1. NbW3Se7Te (space group P3m1): rVV10 density of states within about 0.4 eV of the Fermi energy 0.309 states/eV per atom
2. BaSn2Ge2 (space group I4/mmm, #139): BEEF-vdW density of states within about 0.4 eV of the Fermi energy 0.382 states/eV per atom